## monolayer GaS on TaSe2
r2SCAN+rVV10 with HSE06 band edges results
remark: this method failed a lab check: a barrier's change between two contacts, against spectra
electron barrier: 1.898 eV
hole barrier: 1.376 eV

## Ni dopant on the interfacial Mo site of the MoSi2(110)/Si(001) contact, 0.56 × 10¹⁴ atoms per square centimeter
r2SCAN results
remark: another sort of site lies lower; an idealized interface; this method failed its lab check
segregation energy (from the interior of MoSi2): -1.30 eV
shift of the electron barrier (doped less clean): 0.04 eV